formula  space group  system  functional  remark  substitution energy [eV]
As2 Ge2 Te5  P-3m1, #164  germanium-site antimony (Sb_Ge), 1/8 substitution  HSE  doubtful: it includes the strain energy of another functional's geometry  0.53
As4 Ga2 Mg1 Sn1  I-42m, #121  gallium-site aluminum (Al_Ga), 1/8 substitution  HSE  doubtful: it includes the strain energy of another functional's geometry  -0.36